DFT results

Compound; Method; Remark; 0 K thermochemical threshold energy [eV]
electron-induced heterolytic cleavage Ti(SiCl3)Cl3 → Ti(SiCl3)Cl2⁺ + Cl⁻ in the gas phase; ωB97M-V//ωB97X-D3(BJ); "not checked against measurements; a ground state's spin is unsure"; 8.05